Computed values

tetragonal CaMn4Al8 (I4/mmm)
functional: r2SCAN
bulk modulus B: 82 GPa

orthorhombic Ba2ZnS3 (0 1 1) (Pnma)
functional: r2SCAN
specific surface energy: 0.54 J m-2